Calculated properties

| formula | space group | method | result | expt. |
|---|---|---|---|---|
| Sr2LaNbN4 | Pmn21 | r²SCAN | modulus of elasticity in shear 14.7 GPa; elastic modulus 41.7 GPa; Poisson's ratio (μ) 0.42; density ρ 4.94 g/cc; bulk modulus under hydrostatic loading 77.4 GPa; universal anisotropy index A^U 30 | - |
| OsTl₂Br₄F₂ | C2/m, #12 | r2SCAN+rVV10 | principal component of the electric field gradient at the fluorine site 12.7 ×10²¹ V/m²; F quadrupolar asymmetry parameter η_Q 0.06 | - |
| Sr3PdIn3Sn2 | P-62m | r²SCAN | principal component of the electric field gradient at the strontium site -1.78 ×10²¹ V/m²; Sr quadrupolar asymmetry parameter η_Q 0.35; absolute value of the nuclear quadrupole coupling constant of strontium 13.1 MHz; highest nuclear quadrupole resonance frequency of strontium 2.17 MHz; principal component of the electric field gradient at the palladium site -1.16 ×10²¹ V/m²; Pd quadrupolar asymmetry parameter η_Q 0.00 | - |
| LiFePO₅H | P1̄, #2 | r2SCAN+U shifted to the HSE06 gap | refractive index n (λ → ∞) 1.78; optical dielectric constant 3.17; refractive index at 589 nm 1.82; long-wavelength refractive-index anisotropy 0.058; birefringence (λ = 589 nm) 0.070; Abbe's number 23 | refractive index = 1.807 (tavorite, at 589 nm, mean index) |